| crystal | symmetry | system | method | remark | result |
|---|---|---|---|---|---|
| tantalum niobium silicide TaNbSi | P3m1 | - | PBE | - | N(E) within ~0.2 eV of EF 0.491 states/eV per atom; average vF 5.095 10⁵ m/s; GH 38.54 GPa; Young's modulus (Voigt–Reuss–Hill average) 107.1 GPa; elastic constant C11 205.8 GPa; elastic constant C12 115.3 GPa |
| palladium nickel silicide PdNiSi | F-43m | - | r²SCAN | - | N(E) within ~0.2 eV of EF 0.547 states/eV per atom; average vF 7.370 10⁵ m/s |
| platinum palladium antimonide Pt3Pd3Sb2 | I-4m2 | - | PBE | doubtful | N(E) within ~0.2 eV of EF 0.177 states/eV per atom |
| SnCuO2 | - | sheet, +1.5% uniaxial strain in its plane, at right angles to a shortest lattice vector | PBE | doubtful | N(E) within ~0.2 eV of EF 0.290 states/eV per atom |
| intermetallic PtIn2 | Fm-3m | +2% biaxial strain in the (001) plane | PBEsol | - | N(E) within ~0.2 eV of EF 0.388 states/eV per atom; average vF 11.12 10⁵ m/s; strain-induced change in total energy 6.989 meV atom⁻¹; avg. in-plane stress (+ = tension) 2.568 GPa |
| Al2B2N3Sb | Amm2 | at 6 GPa | r2SCAN+rVV10 | - | N(E) within ~0.2 eV of EF 0.151 states/eV per atom |
| intermetallic Ru3Co | P-6m2 | - | PBEsol | doubtful | N(E) within ~0.2 eV of EF 1.198 states/eV per atom; average vF 3.621 10⁵ m/s; largest atomic spin magnetic moment 0.000 μB; isotropically averaged Drude plasma energy 6.513 eV; intraband plasma energy for polarisation parallel to the basal plane 6.815 eV; unscreened plasma frequency along c 5.863 eV |
| tungsten vanadium nitride WVN2 | Pmm2 | on the lattice of NbVN2 | LAK | - | N(E) within ~0.2 eV of EF 0.545 states/eV per atom; average vF 3.585 10⁵ m/s |
| Hf2NbN3 | Immm | on the lattice of Ti2NbN3 | WC | - | N(E) within ~0.2 eV of EF 0.284 states/eV per atom |
| SbO2 | P42/mnm | - | r²SCAN | - | N(E) within ~0.2 eV of EF 0.303 states/eV per atom |
| lutetium silver nickel oxide LuAg2NiO4 | C2/m | - | PBE | - | N(E) within ~0.2 eV of EF 0.207 states/eV per atom; spin polarization near the Fermi level 89.42 %; largest atomic spin magnetic moment 0.749 μB |
| intermetallic NbW2Mo3 | Cmm2 | +3% biaxial strain in the (010) plane, other dimensions held | PBE | - | N(E) within ~0.2 eV of EF 0.538 states/eV per atom; strain-induced change in total energy 48.71 meV atom⁻¹; avg. in-plane stress (+ = tension) 15.19 GPa |
| hafnium niobium nitride Hf2Nb3N5 | R-3m | at 5 GPa | PBE | - | N(E) within ~0.2 eV of EF 0.394 states/eV per atom |
| WPCl | P-6m2 | at 1 GPa | LDA (VWN) | - | N(E) within ~0.2 eV of EF 0.644 states/eV per atom |
| lanthanum palladium germanide LaPd2Ge2 | I4/mmm | on the lattice of LaNi2Ge2 | MS2 | - | N(E) within ~0.2 eV of EF 0.495 states/eV per atom |
| vanadium chromium sulfide VCrS4 | P-6m2 | on the lattice of MoCrS4 | r2SCAN+rVV10 | - | N(E) within ~0.2 eV of EF 0.346 states/eV per atom; spin polarization near the Fermi level 57.44 %; largest atomic spin magnetic moment 2.381 μB |